Computed values

Ni5Co4Cu3 in No. 25, at 5 GPa by r²SCAN -> V/N 10.7 Å^3/atom
Fe2Pt in P-3m1, at 20 GPa by GGA-PBEsol -> lattice parameter a 4.066 Å, cell length c 5.003 Å, ρ_calc 14.22 g cm⁻³, average nearest-neighbor distance 2.454 Å
ZrAl2ZnN4 in No. 6 by GGA-PBEsol -> frequency of the lowest Γ-point optical mode (negative values denote imaginary frequencies) 129.1 cm⁻¹
CdFeRh4Al2 in P4/mmm by MACE-MPA-0 (machine-learned potential) (remark: without LO-TO splitting) -> highest Γ-point phonon frequency 296 cm⁻¹
Zn5MgS4Te2 in No. 146 by HSE -> calculated minimum direct band gap 2.445 eV, optical transition energy (median) 6.723 eV
CuNiLa2 in No. 38 by LAK -> mean density of states in a window of roughly ±0.2 eV centred on EF 0.927 states/eV per atom, mean Fermi velocity ⟨vF⟩ 3.237 10⁵ m/s
BiGaSe2 in No. 15 by GGA-PBEsol -> ρ_calc 7.177 g cm⁻³, average nearest-neighbor distance 2.619 Å, lattice parameter a 17.33 Å, unit-cell edge length b 3.668 Å, cell length c 6.419 Å, conventional unit cell angle β 97.95 °
ZnNaRbS2 in No. 15 by AM05 -> V/N 25.4 Å^3/atom
zeta phase Zn13Fe, +1.2% biaxial strain in the (001) plane by GGA-PBEsol -> mean density of states in a window of roughly ±0.4 eV centred on EF 0.284 states/eV per atom, average in-plane stress (σxx + σyy)/2 (tensile > 0) 2.151 GPa
Sc4Sb2Se9 in No. 8 by LDA -> V/N 24.0 Å^3/atom
LiGe2P3 in Imm2 by PBEsol+D3(BJ) (remark: doubtful: the gap is so narrow that the bands may be crossed or inverted) -> calculated energy gap 0.08 eV
NiBr2 (nickel bromide) in No. 205 by LDA (remark: not the ground state; doubtful) -> polycrystalline Poisson's ratio ν (Hill average) 0.358, longitudinal wave speed cL in a polycrystal 4.507 km/s, transverse wave speed cT in a polycrystalline solid 2.117 km/s, Debye temperature from elastic constants 270.1 K
Zn3Mn3Se2Te4 in P3m1 by HSE -> highest spin magnetic moment among all atomic sites 4.508 Bohr magnetons
Ga4CaO7 in No. 15, +1.6% uniaxial strain along [100] by r²SCAN -> elastic strain energy 1.045 meV per atom, uniaxial stress (+ tensile, − compressive) 1.591 GPa
La3TiO4Cl5 in Pnma, -1% biaxial strain in the (100) plane by PET-OMat-S (machine-learned potential) -> V/N 19.5 Å^3/atom
AlGaPt2Sr in No. 119 by MACE-MPA-0 (machine-learned potential) -> E_form -0.92 eV/atom
AgOsTaO6 in No. 149, +2% biaxial strain in the (0001) plane by GGA-PBEsol -> mean density of states in a window of roughly ±0.2 eV centred on EF 0.465 states/eV per atom, degree of spin polarisation around EF 25.30 %, highest spin magnetic moment among all atomic sites 1.177 Bohr magnetons, elastic strain energy 7.299 meV per atom, average in-plane stress (σxx + σyy)/2 (tensile > 0) 4.977 GPa
GaSn4S8 in No. 216 by optB86b-vdW -> mean density of states in a window of roughly ±0.4 eV centred on EF 0.477 states/eV per atom
Pt3SnZrSe10 in No. 156, +1.6% biaxial strain in the (0001) plane by r2SCAN+D3(BJ) -> lattice parameter a 3.815 Å, cell length c 27.44 Å, ρ_calc 7.609 g cm⁻³, average nearest-neighbor distance 2.600 Å, min. Zr–1NN distance 2.694 Å, longest Zr–X distance (X = first-shell neighbor) 2.701 Å
MoIrO5 in No. 38, at 4 GPa by PET-OMat-S (machine-learned potential) -> V/N 13.1 Å^3/atom
Ag2MgGeTe4 in No. 121 by PET-OMat-S (machine-learned potential) -> V/N 32.8 Å^3/atom
Hf4ZnC3 in P63/mmc by MACE-MPA-0 (machine-learned potential) -> bulk modulus K 160 GPa
TiHfN in No. 129, on the lattice of HfCrN by LDA -> mean density of states in a window of roughly ±0.2 eV centred on EF 0.723 states/eV per atom
Pd5Ba in No. 191, on the lattice of BaAu5 by GGA-PBEsol -> mean density of states in a window of roughly ±0.2 eV centred on EF 1.122 states/eV per atom